DFT results

Calculations on LiAgBa2Te2F2 (No. 115) (at the lattice parameters of LiAgPb2Te2F2) with DFT-PBEsol yield a polycrystalline shear modulus in the Voigt-Reuss-Hill approximation of 28.37 GPa, a VRH Young's modulus of 75.07 GPa, a c11 of 118.1 GPa, a c12 of 53.33 GPa and a c13 of 59.54 GPa.

With SCAN+rVV10, we obtain for φ-AgIn2 (+1.5% strain applied along the [001] axis) a density of states N(E) averaged over approximately EF ± 0.2 eV of 0.375 states/eV per atom.

With DFT-PBEsol, we obtain for InGaAl3Sb5 (No. 160) (ordering with R3m symmetry, 14% of pairs unlike) (remark: doubtful: the gap is so narrow that the bands may be crossed or inverted) a theoretical energy band gap of 0.12 eV.

With SevenNet-0 (machine-learned potential), we obtain for Rh3Ag2In (No. 123) a heat of formation of 0.08 eV atom⁻¹.

Calculations on FeNi9Zn2 (No. 123) ((001) in-plane biaxial strain of -3%) with PET-OMat-S (machine-learned potential) yield a volume of 10.9 Å3/atom.

With DFT-r2SCAN, we obtain for Y2ScInN4 (No. 47) a theoretical smallest valence-to-conduction band gap at the same k-point of 1.125 eV.

Calculations on Li4FeN2 (No. 71) with DFT-PBEsol (remark: doubtful: this method may have relaxed the cell to another structure than the given one) yield a polycrystalline shear modulus in the Voigt-Reuss-Hill approximation of 29.12 GPa and a VRH Young's modulus of 72.53 GPa.

With DFT (LDA), we obtain for IrCo4 (No. 87) a magnetic moment of 1.03 μ_B/atom.